Calculated properties

Crystal & Space group & Functional & V$_{zz}$(La) [×10²¹ V/m²] & Asymmetry parameter of the electric field gradient at La & Unsigned quadrupole coupling constant (QCC) of La [MHz] & Position of the highest-frequency peak in the lanthanum NQR spectrum [MHz] & V$_{zz}$(Sn) [×10²¹ V/m²] & Asymmetry parameter of the electric field gradient at Sn \\
\hline
LaIrSn & P$\bar{6}$2m & DFT-r2SCAN & -8.35 & 0.97 & 41.6 & 8.01 & -9.96 & 0.14 \\